amorphous InGaZnO4 (cooled at 3 K/ps), metal atom (of those within 4 Å) whose 1s level changes most at an O vacancy (charge +2); LAK on r²SCAN geometries (remark: such values missed their lab check, which had only other elements; a learned potential made the glass; some sites include a lasting rearrangement of the glass); average absolute ¹¹⁵In quadrupole coupling constant C_Q over 11 sites occupied by In: 257 MHz; ¹¹⁵In C_Q magnitude (min. of 11 In sites): 92 MHz; max. absolute ¹¹⁵In QCC (C_Q, 11 In sites): 469 MHz; variability (1 SD) in the magnitude of the ¹¹⁵In QCC (C_Q) across 11 In-occupied sites: 110 MHz; average absolute ¹¹⁵In quadrupole coupling constant C_Q for the 3 sites where In is bonded to 4 O: 249 MHz; average absolute ¹¹⁵In quadrupole coupling constant C_Q for the 6 sites where In is bonded to 5 O: 257 MHz
hydroxylated monoclinic ZrO2(-111), with 2.3 terminal OH, 2.3 bridging OH and 2.3 H2O per nm², etch step *Zr + *OH + HBr(g) → *Zr-Br + H2O(g) (HBr turning OH into H2O), 1.33 nm² surface cell; RPBE//r²SCAN+rVV10 (remark: not checked against measurements); energy of the separated products relative to the separated reactants: -0.54 eV; ΔE (separated reactants → adsorbed products): -0.94 eV; desorption energy E_des of the volatile product: 0.40 eV
Cl-doped amorphous In-Zn-O (one Cl_O, In:Zn = 2:1), site: O, original coordination: 4 In (2.05, 2.10, 2.20, 2.34 Å); DFT-r2SCAN (remark: a learned potential made the glass; not checked against measurements; one site in one model; in a larger cell the conduction band may take its electrons; includes a lasting rearrangement of the glass); transition level (+/−) below Ec: -1.72 eV
GaN(0001) with a full mixed monolayer on the first-layer Ga atoms (75% OH, 25% H2O), band of the torsion of OH2 bonded to Ga (mixed with the bend of OH bonded to Ga; the highest in wavenumber of 3 such; one mode per cell), cell area 1.0 nm²; DFT-PBEsol (remark: not checked against measurements; the slab has an unscreened polarization field); IR band intensity per simulation cell (electric field along the surface normal): 0.0 km/mol
the reaction BH3* → BH2* + H* on Mo(110); harmonic transition-state theory on r²SCAN+rVV10//rev-vdW-DF2 (remark: the same calculation in rev-vdW-DF2 missed its lab check on barriers); log10 of the rate constant of the forward reaction in s⁻¹ at 200 °C: 10.5; log10 of the rate constant of the forward reaction in s⁻¹ at 300 °C: 11.1; log10 of the rate constant of the forward reaction in s⁻¹ at 400 °C: 11.5; log10 kb (s⁻¹ per site, unit coverages) at 300 °C: 7.4; base-10 logarithm of the reactive sticking coefficient at 300 °C: 0.0
ScAl (Pm-3m), interstitial H, most stable site, H next to 2 Al and 4 Sc, H taken from H2 gas; DFT-r2SCAN (remark: not checked against measurements); solution energy without ZPE correction: 0.23 eV; heat of solution with zero-point correction: 0.24 eV
gaseous RhCp(C2H4), name: (cyclopentadienyl)(ethylene)rhodium; ωB97X-D3(BJ); shortest Rh–C bond length (central atom to ligand): 2.062 angstrom; largest Rh–C separation between centre and ligand: 2.278 angstrom; C2H4-Rh-Cp angle: 144 degrees
β-Si3N4(0001) with 6.0 NH2 and 6.0 NH per nm², O atom (in C5HF6O2, which has no bond to the surface; bonded to C; accepting an H bond from N; one of 2 alike) of reacted hexafluoroacetylacetone (enol) (split into C5HF6O2 (with no bond to the surface) and H (on N)), coverage 0.67 per nm²; PBEsol ΔSCF on r²SCAN+rVV10 geometries (remark: its lab check passed, but had no case like this; other products may be lower); O 1s core-level binding energy (CLBE, from the surface's pre-adsorption vacuum level, aligned to one measured peak): 535.18 eV
the gas-phase dissociative ionization e⁻ + MoHF → MoF⁺ + H + 2 e⁻; ωB97M-V//ωB97X-D3(BJ) (remark: not checked against measurements); thermochemical threshold at 0 K: 10.46 eV
Zn and V co-doped wurtzite AlN (8.33% and 4.17% of cation sites, respectively), fully relaxed, one Al42Zn4V2N48 SQS, uniform switching through the layered hexagonal (P6_3/mmc) structure; r²SCAN+rVV10; mean anion travel with respect to the cation sublattice: 1.186 angstrom; mean effective charge of an anion over its switching displacement: -2.96 e
N-doped amorphous In-Ga-O (one N_O, In:Ga = 2:1), at an O site with original bond lengths of 1.85 and 1.87 Å (Ga–O) and 2.30 Å (In–O); DD-PBE0 (remark: a learned potential made the glass; not checked against measurements, and a related check on crystals missed; one site in one model; may include the glass's own relaxation); transition level (+/−) below Ec: 0.82 eV; transition level (+/−) above Ev: 2.34 eV
T-phase (P4mm) PbTiO3 (001) layer between two grounded Pt (001) contacts, ferroelectric thickness 17 cation layers, TiO2 terminal planes, -2% strain along both in-plane axes, fcc platinum contacts strained to match the film, ideally abrupt interfaces, one domain; HSE06 band edges on the r²SCAN+rVV10 line-up (remark: this method missed its lab check); n-type SBH (polarization away from the interface): 1.74 eV; n-type Schottky barrier with polarisation pointing towards the interface: 1.96 eV; hole Schottky barrier height with polarization pointing away from the interface: 1.28 eV; hole SBH at the interface on the head side of the polarization vector: 1.06 eV